Simulation summary

VIr2 [I41/amd], (001) surface, thickness t = 11.5 Å by DFT (r2SCAN) → computed band gap 0.00 eV
TiNbCAs [P-3m1], (11-20) surface, thickness t = 6.5 Å by optB88-vdW → density of states within about 0.2 eV of the Fermi level 0.451 states/eV per atom
HfTa2AlC2 [P63/mmc] by hybrid DFT (HSE06) → density of states within about 0.4 eV of the Fermi level 0.234 states/eV per atom, shear modulus (Hill average) 161.3 GPa, Young's modulus (Hill average) 388.7 GPa, elastic constant C11 442.1 GPa, elastic constant C12 106.2 GPa, elastic constant C13 125.9 GPa
CaOCl [C2/m] by r²SCAN+D3(BJ) → volume 19.2 Å³ per atom
Cs2NpBr6 [Fm-3m], (111) surface, thickness t = 19.0 Å by DFT (PBEsol) → largest spin moment on one atom 2.963 μB
Ge2Bi2Se5 [Cm], (010) surface, thickness t = 8.6 Å by hybrid DFT (HSE06) (remark: doubtful: it includes the strain energy of another functional's geometry) → surface energy 0.18 J/m²
Sc3In2Te6 [C2/m] by DFT (r2SCAN) → lattice constant a 7.274 Å, lattice constant b 12.60 Å, lattice constant c 7.958 Å
CoPTe [P21/c] by r²SCAN+rVV10 → volume 16.9 Å³ per atom
MgS2 [R-3m] by HSE06@PBE → computed smallest direct gap 2.123 eV
Hf4Zr3C7 [R-3m] by MS-B86bl → density of states within about 0.4 eV of the Fermi level 0.145 states/eV per atom
U2SiGeO8 [I-4], N substitutional on O (N_{O}) (next to 1 Ge), with 12.5% nitrogen by PBE0 (remark: doubtful) → computed widest gap near the Fermi level 3.199 eV, computed gap between filled and empty levels 3.199 eV
Nb3Mo3PbSi [R3] by MACE-MPA-0 (machine-learned potential) → volume 17.0 Å³ per atom
BaIrRhCu [R3m], neutral Cu vacancy, 32-atom cell by DFT (PBEsol) → mean outward shift of the defect site's first shell of neighbours -0.024 Å, largest shift of a host atom 0.160 Å
ZrSc2RhCu2Al3 [Amm2] by vdW-DF3-opt1 (remark: doubtful: it includes the strain energy of another functional's geometry) → energy of mixing from Zr3RhCu2Al3 and Sc3RhCu2Al3 in the P-62m structure 10.97 meV/atom
RbGa2F7 [Cmmm] by DFT (PBEsol) → volume 12.7 Å³ per atom
TlSe-type InGaTe2, C substitutional on Ga (C_{Ga}), sublattice concentration 1/8 by PET-OMat-S (machine-learned potential) → substitution energy 4.28 eV